DFT results

Q: What does HISS give for an O vacancy with 2 N in place of 2 O beside it near the interface of amorphous Al2O3 on bixbyite In2O3(001) (0.0 Å into the bixbyite In2O3 from interface 1) (remark: one site in one model; a metastable level in HSE06; the defect moves or rebonds away from this site; includes a wider rearrangement of the stack; the same calculation in HSE06 missed its lab check)?
A: The transition level above valence band of bixbyite In2O3 (+1/0) is 2.37 eV.